Computed values

Calculations on the reaction MoOF4 → MoOF3* + F* at a full inhibitor layer of acetic acid (bound by AcOH + NH2* → C2H3O2* + NH3; 4.3 per nm²), less one molecule per cell, on NH2/NH-terminated amorphous Si3N4 (4.3 NH2/nm², 4.3 NH/nm²) (1.16 nm² cell, gas at 10 Pa) with transition-state theory on HSE06-D3(BJ)//r2SCAN+rVV10 (remark: not checked against measurements; from a constrained structure, not a true saddle; its edge-sharing tetrahedra may be unusually reactive; one patch of a glass that a learned potential made; the slab has a lower form; the true top may be higher; with estimated vibrations) yield a log10 of the rate constant of the reaction from the adsorbed state in s⁻¹ (400 °C) of 4.7.

With transition-state theory on ωB97M-V//r2SCAN+rVV10, we obtain for the reaction [CH3O3S]* + Hf(NMe2)4 → NMe2* + [CH3O3S]Hf(NMe2)3 (Hf(NMe2)4 = tetrakis(dimethylamido)hafnium) at a full inhibitor layer of methanesulfonic acid (bound by MeSO3H + OH* → CH3SO3* + H2O; 3.4 per nm²), less one molecule per cell, on amorphous SiO2 film surface with an areal OH density of 4.1/nm² (1.45 nm² cell, gas at 10 Pa) (remark: not checked against measurements; a higher saddle may lie on the way; an unconfirmed saddle; one patch of a glass that a learned potential made; the slab has a lower form; with estimated vibrations) a log10 of the rate constant of the reaction from the adsorbed state in s⁻¹ (250 °C) of 12.4.

Calculations on the reaction HfCl4 → HfCl3* + Cl* at a full inhibitor layer of butanethiol (bound by BuSH + OH* → C4H9S* + H2O; 3.3 per nm²) on amorphous HfO2 film surface with an areal OH density of 6.7/nm² (1.19 nm² cell, gas at 10 Pa) with transition-state theory on optB88-vdW//r2SCAN+rVV10 (remark: not checked against measurements; an unconfirmed saddle; one patch of a glass that a learned potential made; with estimated vibrations) yield a log10 of the rate constant of the reaction from the adsorbed state in s⁻¹ (250 °C) of 5.3.

With transition-state theory on rev-vdW-DF2//r2SCAN+rVV10, we obtain for the reaction HfCp(NMe2)3 → Hf(C5H5)(NMe2)2* + NMe2* (HfCp(NMe2)3 = (cyclopentadienyl)tris(dimethylamido)hafnium) at a full inhibitor layer of acetic acid (bound by AcOH → C2H3O2* + ½ H2; 7.6 per nm²) on bare Ru(0001) surface (1.57 nm² cell, gas at 10 Pa) (remark: not checked against measurements; a structure isn't fully relaxed; a surface atom is drawn up, over an unknown barrier; from a constrained structure, not a true saddle; with estimated vibrations) a log10 of the rate constant of the reaction from the adsorbed state in s⁻¹ (250 °C) of -62.3.